[r2SCAN+rVV10] bare InP(001)(2×4) mixed-dimer surface, neutral As atom on P's site, slab model with a 2.77 nm² lateral cell (remark: this method missed its lab check): segregation energy from the seventh atomic layer to the top atomic layer (negative if favourable) = -0.25 eV, segregation energy from the seventh atomic layer to the third atomic layer (negative if favourable) = -0.10 eV, segregation energy from the seventh atomic layer to the fifth atomic layer (negative if favourable) = -0.04 eV